Simulation summary

lithium metahafnate [C2/m], (001) plane strained biaxially by +1% by HSE06@PBE => calculated smallest direct gap 6.554 eV
Cd2Zn3S4Se [R3m] by HSE06 => calculated smallest direct gap 2.345 eV